crystal; symmetry; system; method; remark; b(⁹¹Zr) (axial hf coupling, A∥ = a + 2b) [MHz]
HfZrO4; No. 7; Cr(Hf), polar orthorhombic phase, Hf and Zr in alternate (001) planes, charge -1, spin 3/2, about C1 symmetry, nucleus: Zr with 7 O at 2.04 to 2.27 Å, 3.36 Å from the atom with the most spin; HSE06; "hardly checked against measurements for such a metal; the isotropic part lacks core polarization"; -0.29
monoclinic ZrO2; -; (Si(Zr) + Si(Zr)) complex, charge -1, spin 1/2, about C1 symmetry, nucleus: Zr with 7 O at 2.07 to 2.26 Å, 3.37 Å from the atom with the most spin; PBEsol on HSE06 geometries; "hardly checked against measurements for such a metal; this charge is never the stable one; the orbital term is left out, and may be large; the isotropic part lacks core polarization"; -4.98